| compound | case | functional | remark | Eb,rev referenced to the adsorbed products [eV] |
|---|---|---|---|---|
| Ge(110) surface with its remaining dangling bonds terminated by H | reaction GeH3* + H* → GeH2* + H2(g) (elimination from an adsorbed fragment; the group's H leaves with the other site's H) at two bonded surface atoms (Ge-GeH3 and Ge-H), lateral cell area of 1.36 nm² | HSE06-D3(BJ)//r2SCAN+rVV10 with a CCSD(T) cluster correction | not checked against measurements; other bonds change too | 0.33 |